The band of the Hf-O stretch of OH bonded to Hf and O (mixed with the skeletal bend at O bonded to Hf and O; one mode per cell) at the reacting site after the step O-HfCl3* + H2O2 → O-HfCl2(OOH)* + HCl (earlier: HfCl4 binds at O-H and loses Cl as HCl) on α-cristobalite SiO₂(101) with a single-silanol density of 4.9 nm⁻² (1.6 nm² per periodic cell) was studied in HSE06-D3(BJ) (remark: such values missed their lab check in r2SCAN+rVV10; the product may have lower forms; less sure, as it couples to atoms that were held), where its harm. freq. equals 312 1/cm.